DFT results

Calculations on Si on Hf's site next to Ta on Hf's site in monoclinic HfO2 (space group P21/c) (charge 0, spin 1/2, about C1 symmetry, nucleus: Ta with 7 O at 1.97 to 2.24 Å, part of the defect, 4.0 Å from the atom with the most spin) with PBEsol on HSE06 geometries (remark: transition-metal guests' couplings missed their lab check; the PAW potential made test molecules' isotropic parts too large; the isotropic part lacks core polarization) yield an isotropic hyperfine interaction parameter for tantalum-181 of -14.6 MHz.